Calculated properties

otherwise H-covered Si(001)-2×1, reaction Si3H8(g) → Si2H5* + SiH3* (dissociative adsorption) at the two atoms of one dimer (bare Si and bare Si), 2.36 nm² cell | transition-state theory on HSE06-D3(BJ)//r2SCAN+rVV10 (remark: r2SCAN+rVV10 missed its lab check on barriers; a lower path may exist) | log10 of the rate of crossing the barrier in s⁻¹ (from the gas at 1 Torr, per free site, 400 °C) 1.7 | log10 of the rate of crossing the barrier in s⁻¹ (from the gas at 1 Torr, per free site, 600 °C) 1.5 | log10 of the rate of crossing the barrier in s⁻¹ (from the gas at 1 Torr, per free site, 800 °C) 1.5 | log10 of the rate of crossing the barrier in s⁻¹ (from the gas at 1 Torr, per free site, 1000 °C) 1.4 | log10 of the rate constant of crossing the barrier in s⁻¹ (from the adsorbed state, 400 °C) 8.0 | log10 of the rate constant of crossing the barrier in s⁻¹ (from the adsorbed state, 600 °C) 9.2
alpha-cristobalite SiO2 (101) surface, single silanol coverage 4.9 /nm², reaction O-SiMe3* + HfCl4 → O-HfCl3* + SiMe3Cl (inhibitor's displacement; following O-H* + SiMe3(NMe2) → O-SiMe3* + HNMe2; the grafted Si is bonded to one O of the surface), cell cross-section 1.63 nm² parallel to the surface | transition-state theory on r2SCAN+rVV10 (remark: not checked against measurements) | log10 of the rate of crossing the barrier in s⁻¹ (from the gas at 1 Torr, per free site, 200 °C) -10.8 | log10 of the rate of crossing the barrier in s⁻¹ (from the gas at 1 Torr, per free site, 300 °C) -9.0 | log10 of the rate of crossing the barrier in s⁻¹ (from the gas at 1 Torr, per free site, 400 °C) -7.7 | log10 of the rate constant of crossing the barrier in s⁻¹ (from the adsorbed state, 100 °C) -14.9 | log10 of the rate constant of crossing the barrier in s⁻¹ (from the adsorbed state, 200 °C) -9.4 | log10 of the rate constant of crossing the barrier in s⁻¹ (from the adsorbed state, 300 °C) -5.7